Calculated properties

crystal & symmetry & theory & reflectance at 450 nm [%] & reflectance at 550 nm [%] & reflectance at 633 nm [%] & reflectance at 650 nm [%] \\
\hline
Ir$_{2}$PtGe$_{4}$ & C2/m & r2SCAN meta-GGA & 45 & 48 & 48 & 48 \\